We ran r2SCAN on HSE06 geometries on Ca on Zr's site next to a vacancy of O in monoclinic ZrO2 (P21/c) (charge -1, spin 1/2, on the O site with 3 Zr at a mean 2.09 Å, about C1 symmetry, nucleus: Zr with 7 O at 2.06 to 2.27 Å, 3.4 Å from the atom with the most spin) (remark: hardly checked against measurements for such a metal; much of the isotropic part may be the PAW potential's error; the isotropic part is numerically unsure by about 3 MHz; the orbital term is left out, and may be large; the isotropic part lacks core polarization; in a test radical the isotropic part was over 25% off the all-electron value) and found that its isotropic ⁹¹Zr HFCC is -8.31 MHz.